Calculations on Pt<sub>5</sub>S<sub>3</sub>Se<sub>5</sub>Te<sub>2</sub> (space group P3m1) (under an applied pressure of 2 GPa) with r2SCAN+D3(BJ) yield a calculated band gap of 0.00 eV. Calculations on Mn<sub>2</sub>WCo<sub>3</sub>Pt<sub>3</sub>Ni<sub>3</sub> (space group P-1) with DFT-LDA yield a net magnetic moment of 0.85 μB/atom. Calculations on BaZn<sub>4</sub>Ge<sub>2</sub>Si (space group P4/mmm) with SG4 (remark: doubtful: it includes the strain energy of another functional's geometry) yield a formation energy of -0.24 eV/atom. Calculations on Ca3Mg2Al (space group P4/mmm) with optB88-vdW yield a density of states within about 0.2 eV of the Fermi level of 0.698 states/eV per atom. Calculations on Rh<sub>3</sub>In (space group Pm-3m) (in the unit cell of Pt<sub>3</sub>In) with vdW-DF (remark: without LO-TO splitting) yield a highest zone-center phonon frequency of 166 cm-1. With DFT (PBEsol), we obtain for SrPdO<sub>3</sub> (space group C2/m) (biaxially strained by +2% in the (010) plane) an energy relative to the unstrained cell of 7.113 meV/atom and a mean in-plane stress, positive in tension of 4.166 GPa. With B1WC, we obtain for YWN3 (space group Pm) a calculated smallest direct gap of 1.917 eV. Calculations on Mg<sub>6</sub>SnS<sub>8</sub> (space group Fm-3m) with PET-MAD-S 1.6 (machine-learned potential) yield a bulk modulus of 67 GPa. Calculations on BeHgGeTe<sub>4</sub> (space group I-4) with r2SCAN meta-GGA yield a calculated band gap of 0.48 eV. With PET-OMat-S (machine-learned potential), we obtain for MnP-type PtGe (space group Pnma) (+1.5% biaxial strain in the (001) plane) (remark: without LO-TO splitting) a highest zone-center phonon frequency of 234 cm-1. With rVV10, we obtain for VSe2 (space group R3m) (remark: without LO-TO splitting) a highest zone-center phonon frequency of 317 cm-1. Calculations on LaPdPb2Si (space group I4mm) with DFT-LDA yield a formation energy of -0.47 eV/atom. With r2SCAN meta-GGA, we obtain for Ti<sub>5</sub>Si (space group Cmmm) (remark: without LO-TO splitting) a highest zone-center phonon frequency of 335 cm-1. Calculations on InGa<sub>4</sub>P<sub>4</sub>Sb (space group R3m) (in the unit cell of InGa<sub>4</sub>As<sub>4</sub>Sb) with DFT-LDA yield a density of states within about 0.2 eV of the Fermi level of 0.113 states/eV per atom. With BEEF-vdW, we obtain for Mo<sub>2</sub>RhPt (space group Pmmm) a formation energy of -0.21 eV/atom. Calculations on Ba2SeTe (space group P4/mmm) with DFT-LDA yield a volume of 37.7 Å³/atom. In the lab, unstrained PbSe (NaCl type, Fm-3m) shows a zone-centre TO phonon of 44 cm⁻¹ (77 K). With DFT (PBEsol), we obtain for rock-salt lead monoselenide (uniaxial strain ∥ [111]: -2.4%) (remark: without LO-TO splitting) a highest zone-center phonon frequency of 62 cm-1. With HSE06 hybrid DFT, we obtain for Cs2FeGeTe4 (space group I-42m) a mean electron effective mass of 0.62 m_e. Calculations on TaSn<sub>3</sub>S<sub>4</sub>Se<sub>4</sub> (space group P3m1) with HSE06+D3(BJ) yield a calculated band gap of 0.00 eV. Calculations on RhCu<sub>4</sub>Al<sub>3</sub> (space group P3m1) with r2SCAN meta-GGA yield a volume of 13.2 Å³/atom. With vdW-DF-cx, we obtain for Rh<sub>7</sub>In (space group Fm-3m) a density of states within about 0.2 eV of the Fermi level of 1.076 states/eV per atom. Calculations on LiYS2 (space group R3m) with DFT (PBEsol) yield a volume of 20.6 Å³/atom. With r2SCAN meta-GGA, we obtain for RhCu<sub>2</sub>Al (space group P4/mmm) a volume of 12.5 Å³/atom. With DFT-LDA, we obtain for ZrAuGa<sub>2</sub> (space group P4/mmm) (remark: doubtful) a mean Fermi velocity of 6.500 10⁵ m/s. Calculations on RbNa2H3 (space group Immm) (+1.5% uniaxial strain along [001], other dimensions held) with r2SCAN meta-GGA yield an energy relative to the unstrained cell of 0.450 meV/atom and a uniaxial stress, positive in tension of 0.511 GPa. Calculations on RbMgZnBO<sub>3</sub>Br<sub>2</sub> (space group R3) with r2SCAN meta-GGA (remark: without LO-TO splitting) yield a highest zone-center phonon frequency of 1261 cm-1. With r2SCAN meta-GGA, we obtain for KAlSeTe (space group I2<sub>1</sub>2<sub>1</sub>2<sub>1</sub>) (uniaxial strain ∥ [010]: +3.6%) a lattice constant a of 7.297 Å, a lattice constant b of 7.902 Å, a lattice constant c of 9.140 Å, a density of 3.436 g/cm³, a mean distance to the nearest neighbour of 2.719 Å and a shortest distance from Te to its first shell of neighbours of 2.639 Å. Calculations on Cd<sub>2</sub>HgZn<sub>3</sub>Se<sub>6</sub> (space group P3m1) with revPBE0 yield a calculated smallest direct gap of 1.932 eV. With DFT (PBEsol), we obtain for BiSbO<sub>3</sub> (space group Pna2<sub>1</sub>) (uniaxial strain ∥ [100]: +3%) a volume of 17.3 Å³/atom. With r2SCAN meta-GGA, we obtain for K<sub>2</sub>MgZnSTe<sub>2</sub> (space group Cm) (remark: doubtful) a mean electron effective mass of 0.26 m_e. With DFT (PBEsol), we obtain for Sc3Ru2Au (space group Cmmm) (remark: without LO-TO splitting) a highest zone-center phonon frequency of 280 cm-1. Calculations on SrTiGe (space group P4/nmm) with PBEsol+DMFT yield a largest lasting moment of a d shell in the paramagnet of 0.426 μB, a largest instantaneous moment of a d shell of 1.690 μB and a mass enhancement of the quasiparticles of 1.345.